Simulation summary

r²SCAN+rVV10 gives a single In adatom on Ag(100) an adatom–surface-atom exchange energy of 0.222 eV.
PBEsol predicts that a single Ta adatom on Ti(0001) under 3% of biaxial tension (remark: functionals disagree on its spin) has an adatom–surface-atom exchange energy of -1.047 eV.
r²SCAN+rVV10 gives a single silicon atom on the (100) face of tungsten (remark: the slab's magnetism may be an artefact) an adatom–surface-atom exchange energy of 1.799 eV.
PBEsol predicts that a single W adatom on Ta(110) with Cr in a quarter of its top layer (remark: the added element's arrangement is assumed) has an adatom–surface-atom exchange energy of -0.153 eV.
PBEsol gives a single zinc atom on the (100) face of molybdenum (remark: probably depends on the cell's size) an adatom–surface-atom exchange energy of 0.176 eV.
r²SCAN+rVV10 predicts that a single Si adatom on Nb(100) has an adatom–surface-atom exchange energy of 1.339 eV.
r²SCAN+rVV10 predicts that a single magnesium atom on the (110) face of copper has an adatom–surface-atom exchange energy of 0.056 eV.
r²SCAN+rVV10 gives a single Co adatom on Pt(100) an adatom–surface-atom exchange energy of 0.384 eV.